Computed values

We ran DFT (r2SCAN) on V6SnSb (space group Pm-3, No. 200) and found that its (1/ρ)(dρ/dT) at room temperature is 0.38 % per K, its specific electrical resistance at 77 K is 13 uOhm cm, its 8 nm wire resistivity at room temperature along the best of three axes is 120 uOhm cm, its current-weighted average electron MFP ⟨ℓ⟩ at room temperature is 1.7 nm, its Drude lifetime τ_D at room temperature is 5.5 fs and its electronic thermal conductivity κ_e at room temperature estimated using the Wiedemann-Franz law is 7.3 W/mK.
We ran DFT (r2SCAN) on Sc4SeS3 (space group P63/mmc) and found that its (1/ρ)(dρ/dT) at room temperature is 0.37 % per K, its specific electrical resistance at 77 K is 7.5 uOhm cm, its 8 nm wire resistivity at room temperature along the best of three axes is 63 uOhm cm, its current-weighted average electron MFP ⟨ℓ⟩ at room temperature is 4.4 nm, its Drude lifetime τ_D at room temperature is 10 fs and its electronic thermal conductivity κ_e at room temperature estimated using the Wiedemann-Franz law is 13 W/mK.
When Ti6O (space group P-31m) is calculated with DFT (r2SCAN), the (1/ρ)(dρ/dT) at room temperature is 0.38 % per K, the specific electrical resistance at 77 K is 8.2 uOhm cm, the 8 nm wire resistivity at room temperature along the best of three axes is 50 uOhm cm, the current-weighted average electron MFP ⟨ℓ⟩ at room temperature is 3.0 nm, the Drude lifetime τ_D at room temperature is 11 fs and the electronic thermal conductivity κ_e at room temperature estimated using the Wiedemann-Franz law is 11 W/mK.
We ran PBEsol + spin-orbit coupling on TiTaB2 (space group Amm2, No. 38) and found that its (1/ρ)(dρ/dT) at room temperature is 0.47 % per K, its specific electrical resistance at 77 K is 0.81 uOhm cm, its 8 nm wire resistivity at room temperature along the best of three axes is 13 uOhm cm, its current-weighted average electron MFP ⟨ℓ⟩ at room temperature is 9.9 nm, its Drude lifetime τ_D at room temperature is 18 fs and its electronic thermal conductivity κ_e at room temperature estimated using the Wiedemann-Franz law is 62 W/mK.
When PrNiGe2 (space group Cmcm, No. 63) is calculated with DFT (r2SCAN), the (1/ρ)(dρ/dT) at room temperature is 0.36 % per K, the specific electrical resistance at 77 K is 4.0 uOhm cm, the 8 nm wire resistivity at room temperature along the best of three axes is 34 uOhm cm, the current-weighted average electron MFP ⟨ℓ⟩ at room temperature is 6.8 nm, the Drude lifetime τ_D at room temperature is 10 fs and the electronic thermal conductivity κ_e at room temperature estimated using the Wiedemann-Franz law is 31 W/mK.
We ran DFT (r2SCAN) on CaNiRuB2 (space group I-4m2, No. 119) and found that its (1/ρ)(dρ/dT) at room temperature is 0.42 % per K, its specific electrical resistance at 77 K is 5.1 uOhm cm, its 8 nm wire resistivity at room temperature along the best of three axes is 67 uOhm cm, its current-weighted average electron MFP ⟨ℓ⟩ at room temperature is 13 nm, its Drude lifetime τ_D at room temperature is 27 fs and its electronic thermal conductivity κ_e at room temperature estimated using the Wiedemann-Franz law is 16 W/mK.
We ran DFT (r2SCAN) on SrCo2Al9 (space group P6/mmm, No. 191) and found that its (1/ρ)(dρ/dT) at room temperature is 0.40 % per K, its specific electrical resistance at 77 K is 1.3 uOhm cm, its 8 nm wire resistivity at room temperature along the best of three axes is 24 uOhm cm, its current-weighted average electron MFP ⟨ℓ⟩ at room temperature is 28 nm, its Drude lifetime τ_D at room temperature is 36 fs and its electronic thermal conductivity κ_e at room temperature estimated using the Wiedemann-Franz law is 60 W/mK.
When SrAu2Al2 (space group P4/nmm) is calculated with DFT (r2SCAN), the (1/ρ)(dρ/dT) at room temperature is 0.35 % per K, the specific electrical resistance at 77 K is 4.7 uOhm cm, the 8 nm wire resistivity at room temperature along the best of three axes is 32 uOhm cm, the current-weighted average electron MFP ⟨ℓ⟩ at room temperature is 6.1 nm, the Drude lifetime τ_D at room temperature is 8.1 fs and the electronic thermal conductivity κ_e at room temperature estimated using the Wiedemann-Franz law is 30 W/mK.